{"formula": "α-cristobalite SiO₂(101) slab bearing 4.9 single silanols (≡Si-OH) per square nanometer of surface", "case": "band of the C-C stretch of CH3 bonded to C (mixed with the skeletal bend at C bonded to three C and Hf; one mode per cell) at the reacting site after the step O-H* + Hf(MeCp)2Me(OMe) → O-Hf(MeCp)2(OMe)* + CH4, slab model with a cell area of 1.6 nm²", "xc": "rev-vdW-DF2", "remark": "not checked against measurements; the product may have lower forms", "out-of-plane IR intensity per cell [km/mol]": 0.1}